DFT results

[r2SCAN meta-GGA] BeAuSc [P63/mmc], no spin: bulk modulus = 111 GPa
[r²SCAN+rVV10] Pb2F7 [I4/m]: formation energy = -2.14 eV per atom
[r2SCAN meta-GGA] Ga12PtZr4 [Im-3m]: density = 8.04 g/cm³, cohesive energy = 4.16 eV/atom, states at Fermi level = 0.401 per eV per atom
[r²SCAN+rVV10] OsKCl6 [F-43m]: volume = 28.2 Å³ per atom